| Crystal | Space group | System | Functional | Result |
|---|---|---|---|---|
| LiSc2S3 | P-3m1 | (10-12) surface | r²SCAN | specific surface energy 0.56 J m⁻² |
| SrSc2TiS6 | P63/mcm | no spin | r²SCAN | density 2.78 g cm⁻³; cohesive energy Ec 5.27 eV per atom |
| Ag2CdSiS4 | I-42m, tetragonal | - | r2SCAN+rVV10 | density 4.58 g cm⁻³; E_hull (compound itself excluded from the hull) 15 meV per atom; cohesive energy Ec 3.65 eV per atom |
| LuZrO3F | P21, monoclinic | - | r²SCAN | shear elastic modulus 86 GPa; Young's modulus E 223 GPa |
| Mo3CrRh11Pt | Amm2, orthorhombic | - | r²SCAN | net magnetization 0.00 μ_B/atom |
| K2Na4PI3 | P-3m1, trigonal | - | r²SCAN | ΔHf -1.15 eV per atom |
| GaSn2Sb | I-42d, tetragonal | - | r2SCAN+rVV10 | density 5.59 g cm⁻³; E_hull (compound itself excluded from the hull) 82 meV per atom; cohesive energy Ec 3.21 eV per atom; density of states at the Fermi level 0.01 per eV per atom |
| Sr3VO5 | P4/ncc, tetragonal | - | r2SCAN+U | ΔHf -2.98 eV per atom |